Computed values

| Crystal | Space group | System | Theory | Remark | Result |
|---|---|---|---|---|---|
| β-Cr2N | P-31m | C-for-N substitution (site 1 of 2), 1-in-9 replacement | LDA | - | DOS within ~0.4 eV of EF 1.031 states/eV per atom |
| Ag6InSn | P4/mmm | neutral In-on-Sn antisite, 32-atom cell | PBEsol | - | DOS within ~0.4 eV of EF 0.312 states/eV per atom |
| hexagonal Ru3ThB2 | P6/mmm | neutral antisite Ru on the B sublattice, 36-atom supercell | r²SCAN | - | DOS within ~0.4 eV of EF 0.584 states/eV per atom |
| orthorhombic CoRh | Amm2 | Fe-for-Co substitution, biaxial ε∥ = -1.2% on (10-10), doping level 1/16 | PBEsol | - | DOS within ~0.4 eV of EF 1.255 states/eV per atom; electron spin polarization in an energy window around EF -0.86 %; total spin moment ms of the cell 36.66 μB; max. atomic spin moment ms 2.679 μB |
| TaWS2Se2 | P3m1 | neutral S vacancy (next to 3 W), 24-atom cell | PBE+D3(BJ) | - | DOS within ~0.4 eV of EF 0.409 states/eV per atom |
| tetragonal NiCo2Fe | I-4m2 | - | PBE | - | DOS within ~0.4 eV of EF 0.957 states/eV per atom; electron spin polarization in an energy window around EF -44.25 %; max. atomic spin moment ms 2.576 μB |
| orthorhombic W3TaSi8 | Fmmm | As-for-Si substitution (next to 5 Si and 5 W), 1-in-16 replacement | PBEsol | - | DOS within ~0.4 eV of EF 0.218 states/eV per atom |
| B2 CoHf | Pm-3m | Sc-for-Hf substitution, 1-in-16 replacement | PBEsol | not the ground state | DOS within ~0.4 eV of EF 0.964 states/eV per atom; electron spin polarization in an energy window around EF -5.21 % |
| tetragonal Mo2WVSi8 | I-4m2 | - | PW91 | - | DOS within ~0.4 eV of EF 0.261 states/eV per atom |
| monoclinic Ti8Si7Ge | P2/m | - | PBEsol | - | DOS within ~0.4 eV of EF 0.595 states/eV per atom |
| tetragonal In4CuAg | I422 | Cd-for-Ag substitution, 1-in-4 replacement | rSCAN | - | DOS within ~0.4 eV of EF 0.343 states/eV per atom |
| Co2Ni2GeSi3 | Pm | - | r²SCAN | - | DOS within ~0.4 eV of EF 0.324 states/eV per atom |
| Si4C3Ge | P-4m2 | neutral Ge vacancy, 32-atom cell | PW91 | - | DOS within ~0.4 eV of EF 0.146 states/eV per atom |
| orthorhombic Co2C | Pnnm | under +3.6% of biaxial strain in the (001) plane | PBEsol | doubtful | DOS within ~0.4 eV of EF 1.049 states/eV per atom |
| LaAl2Ge2 | P-3m1 | Si substituting for Ge, 1 in 12 | optB86b-vdW | - | DOS within ~0.4 eV of EF 0.371 states/eV per atom |
| TiNbB4 | P-3m1 | neutral Nb vacancy, 54-atom cell | PBEsol | - | DOS within ~0.4 eV of EF 0.198 states/eV per atom |